First-principles data

PtAu (R3m)
functional: r2SCAN
density ρ: 19.90 g/cm3
energy relative to competing phases: 27 meV/atom
atomisation energy per atom: 4.52 eV/atom
DOS at EF: 0.95 per eV per atom

SrMn2O4 (Ama2)
functional: r2SCAN+U+rVV10
density ρ: 5.32 g/cm3
energy relative to competing phases: 37 meV/atom

Ba2NdNbO6 (C2/m)
functional: r2SCAN
density ρ: 6.36 g/cm3
energy relative to competing phases: -30 meV/atom
measured: Ba2NdNbO6 (Fm-3m): density = 6.534 g/cm³

AgGaSiSe4 (Pc)
functional: r2SCAN+rVV10
density ρ: 5.13 g/cm3
energy relative to competing phases: -4 meV/atom
atomisation energy per atom: 3.63 eV/atom
measured: AgGaSiSe4 (orthorhombic): density = 5.003 g/cm³ (180 K, calculated from X-ray cell)

CaIn2AsP (P-3m1)
functional: r2SCAN+rVV10
density ρ: 4.90 g/cm3
energy relative to competing phases: 4 meV/atom
atomisation energy per atom: 3.59 eV/atom

La2NiWO6 (P2_1/c)
functional: r2SCAN
density ρ: 8.10 g/cm3
energy relative to competing phases: 230 meV/atom
atomisation energy per atom: 6.47 eV/atom

KCuI2 (C2/m)
functional: r2SCAN+rVV10
density ρ: 3.98 g/cm3
atomisation energy per atom: 2.78 eV/atom

NaBaRhH6 (F-43m)
functional: r2SCAN
density ρ: 3.80 g/cm3
energy relative to competing phases: -25 meV/atom
atomisation energy per atom: 3.07 eV/atom

SrCdSb2 (Imm2)
functional: r2SCAN+rVV10
density ρ: 6.24 g/cm3
atomisation energy per atom: 2.92 eV/atom
DOS at EF: 0.045 per eV per atom

K2AlCrF6 (Fm-3m)
functional: r2SCAN+U
density ρ: 3.19 g/cm3
energy relative to competing phases: 183 meV/atom

LiAuTe4 (P2/c)
functional: r2SCAN+rVV10
density ρ: 6.85 g/cm3
energy relative to competing phases: 27 meV/atom
atomisation energy per atom: 2.88 eV/atom

KCuHfS3 (Cmcm)
functional: PBE
density ρ: 4.77 g/cm3
energy relative to competing phases: -79 meV/atom
atomisation energy per atom: 4.61 eV/atom

KAu2Tl (Fm-3m)
functional: PBE
density ρ: 9.53 g/cm3
energy relative to competing phases: 161 meV/atom
atomisation energy per atom: 2.32 eV/atom
DOS at EF: 0.14 per eV per atom

Hf3Co4Si4 (Immm)
functional: r2SCAN
density ρ: 9.73 g/cm3
atomisation energy per atom: 5.89 eV/atom
DOS at EF: 0.44 per eV per atom

YAuSb (F-43m)
functional: r2SCAN
density ρ: 8.71 g/cm3
energy relative to competing phases: 190 meV/atom
atomisation energy per atom: 4.17 eV/atom
DOS at EF: 0.69 per eV per atom

HfFeCo (Imma)
functional: r2SCAN
density ρ: 11.54 g/cm3
energy relative to competing phases: 49 meV/atom
atomisation energy per atom: 5.52 eV/atom
DOS at EF: 0.62 per eV per atom